Computed values

| Compound | Theory | Remark | Result |
|---|---|---|---|
| the gas-phase ligand exchange WF6 + SiH2Cl2 → WHF5 + SiHCl2F | r2SCAN-D4//ωB97X-D3(BJ) | not checked against measurements | molar reaction enthalpy Δ_rH at T = 298 K 39.4 kJ mol⁻¹ |
| gas-phase reaction RhCl3 + HCOOH → Rh(HCOO)Cl2 + HCl | ωB97M-V//ωB97X-D3(BJ) | this method missed its lab check on transition metals' reaction enthalpies; a ground state's spin is unsure | molar reaction enthalpy Δ_rH at T = 298 K -13.2 kJ mol⁻¹; ΔG_r at 1 bar and 100 °C -5.3 kJ mol⁻¹; ΔG_r at 1 bar and 200 °C -3.4 kJ mol⁻¹; ΔG_r at 1 bar and 300 °C -1.7 kJ mol⁻¹; ΔG_r at 1 bar and 400 °C -0.1 kJ mol⁻¹ |